With r2SCAN meta-GGA, we obtain for the (001) surface of MgPd4Cu3 [P4/mmm] (ending in 2 Pd over 2 Cu and, on the other side, ending in MgCu over 2 Pd) a mean surface energy of 1.74 J/m² and a mean tensile surface stress averaged over directions of 1.3 N/m.